Computed values

- PbSiC2 (P-4m2), In substituting for Pb, 1 in 8: PBE (remark: doubtful: it includes the strain energy of another functional's geometry) substitution energy -0.65 eV
- Be4ReGa (#216), Al_Ga, substituted fraction x = 1/4: WC (remark: doubtful: it includes the strain energy of another functional's geometry) substitution energy -0.84 eV
- Ti3Ta3Al2C4 (P3m1), Ge substituting for Al (next to 6 Al and 6 Ta), 1 in 8: SCAN (remark: doubtful: it includes the strain energy of another functional's geometry) substitution energy 0.36 eV
- NbGeSb (#129), As_Sb, substituted fraction x = 1/8: PBE (remark: doubtful: it includes the strain energy of another functional's geometry) substitution energy -0.17 eV
- SnSi2 (#119), In_Sn, substituted fraction x = 1/10: PBE (remark: doubtful: it includes the strain energy of another functional's geometry) substitution energy 0.64 eV
- Nb4S3Se5 (#156), As_Se (site 5 of 5), substituted fraction x = 1/15: LDA (remark: doubtful: it includes the strain energy of another functional's geometry) substitution energy 1.43 eV
- WS2 (P63/mmc), I substituting for S, 1 in 16: PET-OMat-S+D3(BJ) (machine-learned potential) substitution energy 1.75 eV
- A15 V3Ge, Si_Ge, substituted fraction x = 1/8: PET-MAD-S 1.6 (machine-learned potential) substitution energy -0.53 eV
- monoclinic ZrO2, S_O (4-fold site), substituted fraction x = 1/16: MACE-MPA-0+D3(BJ) (machine-learned potential) substitution energy 4.22 eV
- NiAl (#166), Mn_Ni, substituted fraction x = 1/16: r2SCAN substitution energy 0.46 eV
- t-Se, As_Se, substituted fraction x = 1/27: vdW-DF-C09 (remark: doubtful: it includes the strain energy of another functional's geometry) substitution energy 0.12 eV
- Sc2AlInN4 (#25), O_N (site 2 of 4), substituted fraction x = 1/16: SevenNet-l3i5 (machine-learned potential) (remark: doubtful: the cells may differ in a second way, such as a distortion that only some of them made, so their differences needn't come from the stated change) substitution energy -2.90 eV